First-principles data

Within GGA-PBEsol, randomly placed Hf atoms on Al sites in CuAl2 in I4/mcm (11.9 per 100 lattice sites, or 18% of the Al sites) is found to have a typical dNN(Hf–Hf) of 3.12 angstrom, a typical interatomic distance from hafnium to the closest copper atom of 2.68 angstrom, a typical interatomic distance from hafnium to the closest aluminum atom of 2.82 angstrom, a typical dNN(Cu–Cu) of 2.43 angstrom, a typical interatomic distance from copper to the closest aluminum atom of 2.48 angstrom and a typical dNN(Al–Al) of 2.72 angstrom.